DFT results

| crystal | space group | system | method | result |
|---|---|---|---|---|
| trigonal Zr6Ge2N | P-31m | biaxial ε∥ = +2%, (11-20) plane | r2SCAN meta-GGA | near-Fermi-level density of states (DOS, window half-width ≈ 0.2 eV) 0.789 states/eV per atom; ΔE vs. the undeformed cell 7.040 meV per atom; mean in-plane stress (negative in compression) 2.834 GPa |
| orthorhombic Co2C | Pnnm | +0.8% [001] uniaxial strain | MVS | near-Fermi-level density of states (DOS, window half-width ≈ 0.2 eV) 0.941 states/eV per atom |